compound & system & functional & remark & result \\
\hline
amorphous HfO$_{2}$ surface at a coverage of 6.7 OH per nm² & surface Hf atom (bonded to 7 O; 2.5 Å below the adsorbate-free surface's top heavy atom) beside intact adsorbed AlMe3, surface coverage 0.84 nm⁻² & HSE06 ΔSCF on r2SCAN+rVV10 geometries & its lab check passed, but had no case like this; one small patch, and a learned potential made the glass; a bond of the surface opens; less sure for a transition metal in a compound & Hf 4f7/2 binding energy shift relative to the substrate peak 0.68 eV \\
methylated a-SiO$_{2}$ (SiOCH model) with 2.8 Si-CH$_{3}$ and 1.4 OH per nm² & reaction Mo(PhEt)2 → Mo(PhEt)* + PhEt (Mo(PhEt)2 = bis(ethylbenzene)molybdenum), lateral cell area 1.45 nm², under 10 Pa of gas & transition-state theory on ωB97M-V//r2SCAN+rVV10 & r2SCAN+rVV10 missed its lab check on sticking probabilities; a higher saddle may lie on the way; a lower path may exist; an approximate top, which may be no true saddle; one patch of a glass that a learned potential made; the saddle covers only part of the step; the saddle may be that of another motion; the slab may have a lower form; with estimated vibrations & log10 k$_{fwd}$ (k$_{fwd}$ in s⁻¹, adsorbed reactant) at 250 °C -9.2 \\
the aqueous cleavage of the Si-C bond of Si(OSiH3)3-CH3 (a cluster model of a low-k organosilicate) by F⁻ & 3 further explicit waters, etchant at 1 mol/L, associative path & ωB97M-V/C-PCM//B3LYP-D4 & this method missed its lab check & ΔG of the reactant complex vs. separated reactants (25 °C) 48.1 kJ/mol; ΔG$_{TS1}$ relative to the sum of the isolated reactants (Si–F bond making, T = 25 °C) 57.4 kJ/mol; Gibbs free energy change for forming the intermediate adduct from the separated reactants at 25 °C 44.1 kJ/mol; Gibbs energy of the second transition state relative to the separated reactants (Si-O forms, Si-C breaks and H transfer, 25 °C) 184.1 kJ/mol; ΔG$_{PC}$ relative to isolated reactants (T = 25 °C) -67.6 kJ/mol \\
defect pyrochlore SrSnO$_{3}$ & no external stress & DFT (PBEsol) & not checked against measurements; the defect-pyrochlore cell's phonons weren't tested & E$_{rel}$ (perovskite reference) 1250.7 meV per formula unit \\
midpoint of the 1/6[11-2](111) slip path in a random fcc Cu$_{0.25}$Au$_{0.75}$ alloy & solute atoms not allowed to segregate & DFT (r2SCAN) & not checked against measurements & generalized stacking fault energy per unit area 86.8 mJ/m² \\
hydroxylated α-Al2O3(0001), with 15.3 bridging OH per nm² & reaction O-H* + RuCp2 → O-Ru(C5H5)* + CpH (first ligand exchange), 1.37 nm² cell & rev-vdW-DF2//r2SCAN+rVV10 & r2SCAN+rVV10 missed its lab check on barriers; a lower path may exist; includes a rearrangement after desorption & overall barrier height, largest energy difference between any state and a later, higher one, counting desorption 3.34 eV \\
a-InGaZnO$_{4}$ model prepared by cooling at 270 K/ps & Zn atom (bonded to 4 O; 3.37 Å from the defect) at interstitial H (charge +1; as a hydroxyl; nearest metals Zn at 2.4 Å, Zn at 2.6 Å, In at 2.7 Å, Ga at 3.0 Å and In at 3.0 Å) & DFT (r2SCAN) & such values missed their lab check; a learned potential made the glass; includes a lasting rearrangement of the glass & C_Q(⁶⁷Zn) 25.3 MHz; electric-field-gradient (EFG) asymmetry η 0.85 \\
atomic F adsorbed on amorphous Si2N2O with 1.7 NH2, 3.4 OH and 3.4 NH per nm² & coverage 0.85 per nm² & rev-vdW-DF2//r2SCAN+rVV10 & not checked against measurements; one small patch, and a learned potential made the glass; the surface is metastable, as it has a lower form; a bond of the surface opens & ΔE$_{ads}$ (negative means binding) -3.56 eV; adsorption energy with respect to 1/2 F$_{2}$(g) -2.39 eV \\